We ran r²SCAN+U on FeMg₃₀O₃₂Zn (P4/mmm) and found that its spacing between the uppermost valence band and the next one of like spin is 1.87 eV and its energy spacing ΔE between the α- and β-spin valence-band tops is 0.99 eV.